formula & space group & functional & remark & result \\
\hline
Pd$_3$Zr$_3$Ti$_2$HfMg$_3$ & Cmm2 & r²SCAN & - & density of states within about 0.4 eV of the Fermi level 0.597 states/eV per atom; highest zone-centre vibration of the computed cell 271.3 cm⁻¹; energy of mixing from MgHfZrPd and MgTiZrPd in the P4mm structure 8.020 meV/atom \\
AlGa$_3$BP$_5$ & Imm2 & GGA-PBEsol & without LO-TO splitting & top optical phonon 624 cm-1 \\